{"compound": "4H-silicon carbide", "space_group": "P63mc", "system": "initialized in form 2 of P63mc", "method": "GFN1-xTB (tight binding)", "relative energy vs. the R3m polymorph [meV/atom]": 9.05}